Computed values

Ni4Sb (I4/m) was studied in r2SCAN meta-GGA, where its computed band gap Eg equals 0.00 eV.

Rb5Br7 (P2/m) was studied in r2SCAN meta-GGA, where its magnetic moment per atom equals 0.00 μB per atom.